First-principles data

monoclinic ZnSnS (P21/m), fixed HgSnS cell; optB86b-vdW; theoretical energy gap: 0.00 eV
Ba3ZrTi2O9 (Amm2), at 6 GPa; DD-RSH-CAM; theoretical energy gap: 4.56 eV